First-principles data

| Formula | Space group | Case | Functional | Remark | Relative change in volume ΔV/V_0 [%] |
|---|---|---|---|---|---|
| Li3SbS4 | I4/mmm | under an applied pressure of 1.5 GPa | r2SCAN meta-GGA | - | -2.924 |
| CaGe2O5 | P-1 | under an applied pressure of 3 GPa | HSE06 hybrid DFT | - | -2.394 |
| VZnGa | P6_3/mmc | under an applied pressure of 6 GPa | DFT (PBEsol) | - | -3.907 |
| W3VCrN5 | R3m | at 4.5 GPa | DFT (PBEsol) | not the ground state | -1.228 |
| ordered In0.75Al0.25Sb0.375As0.625 | R3m | under an applied pressure of 2 GPa | r2SCAN meta-GGA | - | -3.345 |
| CoZn6Pd | P4/mmm | under an applied pressure of 5 GPa | r2SCAN meta-GGA | - | -3.317 |
| MoMn3Pd12 | P4/mmm | at 1.5 GPa | DFT (PBEsol) | - | -0.750 |
| Sr5Bi2OTe | P4/mmm | under an applied pressure of 1.5 GPa | r2SCAN meta-GGA | - | -3.497 |
| Sr3V2Se7 | I4/mmm | under an applied pressure of 1.5 GPa | DFT (PBEsol) | - | -2.477 |
| Sc6TeO12 | R-3 | under an applied pressure of 4 GPa | HSE06 hybrid DFT | - | -2.122 |
| Pd6SbTe2 | I4mm | under an applied pressure of 7.5 GPa | r2SCAN meta-GGA | - | -6.002 |
| C4F6 | R-3m | under an applied pressure of 6 GPa | HSE06+D3 | - | -23.57 |
| ordered Ga0.625Al0.375Se0.625S0.375 | P3m1 | under an applied pressure of 6 GPa | r²SCAN+D3(BJ) | - | -11.46 |
| SnSi8C | R3m | under an applied pressure of 6 GPa | r2SCAN meta-GGA | - | -5.733 |
| dry ice (CO2) | - | under an applied pressure of 2 GPa | HSE06+D3 | doubtful: two programs disagree under rVV10 | -14.40 |
| In4NPBi2 | P3m1 | at 8 GPa | DFT (PBEsol) | - | -14.21 |
| RuCo2NiAl2 | P3m1 | under an applied pressure of 2.5 GPa | r2SCAN meta-GGA | - | -1.224 |
| ScInS2 | R3m | under an applied pressure of 3 GPa | HSE06 hybrid DFT | - | -5.262 |
| Y2SiCrO8 | I-4 | under an applied pressure of 6 GPa | r2SCAN meta-GGA | - | -3.346 |
| GdSc2ZnN | P4/mmm | under an applied pressure of 10 GPa | DFT (PBEsol) | - | -8.110 |
| TiRu5Al4 | P4/mmm | under an applied pressure of 5 GPa | r2SCAN meta-GGA | - | -2.115 |
| YLu5Ru4Ni2 | I4/mmm | under an applied pressure of 4.5 GPa | r2SCAN meta-GGA | - | -3.422 |
| CuAuAl2Se4 | I-4 | under an applied pressure of 4 GPa | HSE06 hybrid DFT | - | -5.165 |
| TaW4Cr4 | I4/mmm | under an applied pressure of 9 GPa | r2SCAN meta-GGA | - | -2.962 |